Computed values

[PBEsol+SOC] AgPdTi2 (Fm-3m): magnetic moment per atom = 0.3 Bohr magnetons per atom
[TM] CrSbF6 (R-3): magnetic moment per atom = 0.4 Bohr magnetons per atom
[TASK] gadolinium scandate (Pnma), +3% uniaxial strain along [100]: magnetic moment per atom = 1.4 Bohr magnetons per atom
[HSE06+D3(BJ)] SnV2TiS8 (P2/m): magnetic moment per atom = 0.2 Bohr magnetons per atom
[AM05] InRhMn2 (F-43m), on the lattice of Mn2CoIn: magnetic moment per atom = 1.7 Bohr magnetons per atom
[PBEsol+SOC] CuSrO6I (P312), -0.75% uniaxial strain along [1-100]: magnetic moment per atom = 0.2 Bohr magnetons per atom
[hybrid DFT (HSE06)] Ni2Pt7 (P-31m), +2.4% biaxial strain in the (11-20) plane: magnetic moment per atom = 0.6 Bohr magnetons per atom
[DFT-PBEsol] MnKO2 (P2/c): magnetic moment per atom = 0.0 Bohr magnetons per atom